Simulation summary

Compound & Symmetry & Case & Functional & Quadrupole coupling eQVzz/h of ⁶⁷Zn [MHz] & Net spin on the atom (in its Voronoi cell) [electrons] \\
\hline
wurtzite ZnO & P63mc & N on O's site next to S on O's site, charge 0, spin 1/2, about Cs symmetry, nucleus: Zn with 3 O at 1.96 Å and 1 S at 2.29 Å, 5.22 Å from the atom with the most spin & DD-PBE0 on HSE06 geometries & 13.6 & 0.014 \\